DFT results

Cu$_2$Ni$_3$La (space group P6/mmm, no. 191), -2.4% isotropic strain within the (0001) plane by r²SCAN => a 4.928 Å, cell length c 3.992 Å, mass density 8.744 g/cm^3, average distance from each atom to its closest neighbor 2.517 Å, distance from copper to the closest atom in its first coordination shell 2.451 Å, d$_{max}$ from Cu to its first coordination shell 2.451 Å
Au$_2$Cs$_3$Br (space group Immm, no. 71) by HSE06 => a 5.242 Å, b lattice parameter 7.419 Å, cell length c 15.79 Å, mass density 4.720 g/cm^3, average distance from each atom to its closest neighbor 3.692 Å
RhNa$_2$CsCl$_6$ (space group R$\bar{3}$, no. 148), at 6 GPa by r²SCAN => a 6.221 Å, cell length c 20.92 Å, mass density 3.513 g/cm^3, average distance from each atom to its closest neighbor 2.471 Å, distance from rhodium to the closest atom in its first coordination shell 2.330 Å, d$_{max}$ from Rh to its first coordination shell 2.330 Å
MgY2Rh2 (space group Immm), at 3 GPa by r²SCAN => a 4.176 Å, b lattice parameter 5.904 Å, cell length c 8.198 Å, mass density 6.703 g/cm^3, average distance from each atom to its closest neighbor 2.741 Å, distance from rhodium to the closest atom in its first coordination shell 2.626 Å